| Formula | Space group | Method | Result |
|---|---|---|---|
| BaCu2Au3 | P6/mmm | r²SCAN | formation energy per atom -0.36 eV atom⁻¹ |
| K3Ta2As4O12Cl | P-3 | HSE06 | computed band gap 4.31 eV |
| dinickel nitride (Ni2N) | P4/mmm | r²SCAN | density 7.77 g/cm3; energy relative to competing phases 102 meV atom⁻¹; density of states at the Fermi level 0.67 per eV per atom |
| NiRu2Al3 | P-3m1 | r2SCAN, from the Fermi surface | ⟨ω_p⟩ 5.16 eV |